DFT results

an unsupported 8-cation-layer (101) slab cleaved from ferroelectric o-ZrO2 (Pca21) (polar c axis, 1 O adsorbed as peroxide per 37 Å² cell on each surface) was studied in HSE06 on r2SCAN+rVV10 geometries (remark: not checked against measurements; the bare film is only metastable; it may have no barrier to the lower form; only metastable), where its IP − IP_bare (each from the bulk valence band edge and averaged over both faces) equals 0.53 eV. a free-standing (10-11) film of 6 cation layers cut from hexagonal (P-3m1) La2O3 (indexed on a 3.9 × 3.9 × 6.1 Å cell, 2×1 cell, with 3 HF taken up on each face per 55 Å² cell) was studied in one-shot HSE06 on r2SCAN+rVV10 orbitals and geometries (remark: not checked against measurements; sensitive to the arrangement of H), where its IP − IP_bare (each from the bulk valence band edge and averaged over both faces) equals 3.90 eV. a free-standing (001) film of 6 cation layers cut from tetragonal (P42/nmc) Hf0.5Zr0.5O2 (indexed on a 3.6 × 3.6 × 5.2 Å cell, Hf and Zr in alternate planes, with 2 × (O replaced by NH) on each face per 26 Å² cell) was studied in r2SCAN+rVV10 (remark: not checked against measurements; the bare film is only metastable; it may have no barrier to the lower form; sensitive to the arrangement of H; only metastable), where its IP − IP_bare (each from the bulk valence band edge and averaged over both faces) equals -1.82 eV. an unsupported 8-cation-layer (101) slab cleaved from ferroelectric o-HfO2 (Pca21) (polar axis along c, 3 HCl adsorbed on each surface per 36 Å² cell) was studied in one-shot HSE06 on r2SCAN+rVV10 orbitals and geometries (remark: not checked against measurements; the bare film is only metastable; it may have no barrier to the lower form; sensitive to the arrangement of H; only metastable), where its IP − IP_bare (each from the bulk valence band edge and averaged over both faces) equals 2.07 eV.